We ran PBEsol on rescaled r²SCAN geometries on one chlorine atom introduced into the amorphous Ta36Si14N50 structure (in one cell, at the most stable site, with nearby atoms Ta 2.62, Ta 2.82, Si 2.86, N 2.87, N 2.89, N 2.90, Ta 2.95, Ta 2.97, Ta 3.25 Å away, without zero-point energy) (remark: not checked against measurements; a most stable site has a host atom moved to another place, and a lower one may have been missed; a learned potential made the glass) and found that its absorption energy per atom at the most stable site relative to Cl2 gas is -0.94 eV.